Computed values

According to r2SCAN, Ir5Ru3 (Amm2, No. 38) ((001) in-plane biaxial strain of -1.2%) has a first-shell Ir bond distance (max.) of 2.751 angstrom and an out-of-plane strain ε⊥ for the (001) orientation of 0.890 %.
At the r2SCAN level, IrPtGe2 (Pmn21) (-0.8% biaxial strain in the (001) plane) shows a first-shell Ir bond distance (max.) of 3.130 angstrom and an out-of-plane strain ε⊥ for the (001) orientation of 0.837 %.
At the r2SCAN level, AgPt2IrMo4 (Pmm2, No. 25) ((001) in-plane biaxial strain of +0.75%) shows a first-shell Ir bond distance (max.) of 2.788 angstrom and an out-of-plane strain ε⊥ for the (001) orientation of -0.544 %.
At the PBE level, Ir2LiNaO4 (P2/m, No. 10) ((010) in-plane biaxial strain of -2.4%) shows a first-shell Ir bond distance (max.) of 2.103 angstrom and an out-of-plane strain ε⊥ for the (010) orientation of 1.339 %.